formula; symmetry; functional; result
HfVAu₄; P4/mmm, no. 123; r²SCAN; "mean Bader effective charge QB of Hf 1.90 e; mean Bader effective charge QB of V 1.27 e; mean Bader effective charge QB of Au -0.79 e"
La₃Ir₂Ga₂; Pbcm, no. 57; r²SCAN; DOS at the Fermi level (SOC included) 0.54 per eV per atom
KAlB₁₄; Imma, no. 74; r²SCAN; "DOS effective mass md* of the conduction band 0.82 m_e; effective density of states for electrons at room temperature 1.9e+19 per cm³; gap to the next-higher conduction band 0.30 eV; hole effective mass 1.0 m_e; m*_DOS,h 1.3 m_e; effective DOS Nv (T = 300 K) 3.7e+19 per cm³"
V₄SiC₂As; P-6m2, no. 187; r²SCAN; "ε″ (interband, 3 eV) 13; ε″ (interband, 5 eV) 13"